Calculated properties

Task: estimate the MS-B86bl result for a (001)-oriented SiSn surface (space group #95) (4.5 Å film with H-terminated surfaces).
Answer: E_vac − E_CBM 2.89 eV

Q: What does HSE06 hybrid DFT give for neutral H in an interstitial position (Hᵢ) in scandium zinc germanide (ScZn₂Ge) (space group #123) (32-atom host supercell, chemical potentials taken from the elemental phases) (remark: doubtful: it includes the strain energy of another functional's geometry)?
A: The formation enthalpy is 0.40 eV.

Task: estimate the optB88-vdW result for K₂Ir₂Te₃Se (space group #8) (remark: doubtful: it includes the strain energy of another functional's geometry).
Answer: ΔE_f -0.48 eV per atom

Q: What does HSE06 hybrid DFT give for a neutral Se-on-S antisite defect (SeS) (site 5 of 5) in MgZn₅S₅Se (space group #156) (supercell size: 48 atoms)?
A: The average outward breathing displacement of the defect's nearest neighbours is 0.077 Å and the largest atomic shift in the host crystal is 0.088 Å.

Task: estimate the r2SCAN meta-GGA result for zinc lead selenide (ZnPbSe₂) (space group #123).
Answer: average DOS within approximately ±0.4 eV of the Fermi level 0.200 states/eV per atom, Hill-averaged shear modulus G_H 28.69 GPa, polycrystalline Young's modulus (Hill) 73.77 GPa, excess enthalpy over a mechanical mixture of Fm3̄m PbSe and Fm3̄m ZnSe 182.2 meV/atom, Voigt-Reuss-Hill Poisson ratio ν_VRH 0.286 and polycrystalline longitudinal elastic wave velocity v_l 3.626 km/s

Task: estimate the r2SCAN+SOC result for the (101̄0) surface plane of IrAl₂ intermetallic (space group #189) (18.4 Å thick).
Answer: workfunction 4.74 eV

Q: What does r2SCAN meta-GGA give for CsTaP₂O₈ (space group #12)?
A: The unit cell dimension a is 8.735 Å, the cell parameter along the b axis is 5.247 Å and the c-axis lattice parameter is 8.881 Å.

Q: What does r2SCAN meta-GGA give for the (112̄0) surface plane of CaZn intermetallic (space group #166) (8.7 Å thick)?
A: The calculated band gap is 0.00 eV.